Computed values

- one CO2 molecule on free-standing monolayer h-BN with a six-atom hole (one ring) whose 6 rim atoms each carry one H: HSE06-D3(BJ) on r2SCAN+rVV10 geometries (remark: r2SCAN+rVV10 missed its lab check on the few such cases measured; bonds of the sheet break open; the molecule pulls one of the sheet's atoms from its place; one such state, which may not be the lowest) energy relative to the free gas (chemisorbed) -0.65 eV